- As3Cs6ScSe3Y2 (P-62m, hexagonal): PW91 (remark: doubtful: it includes the strain energy of another functional's geometry) energy of mixing from Cs2YAsSe and Cs2ScAsSe in the P-6m2 structure -1.606 meV/atom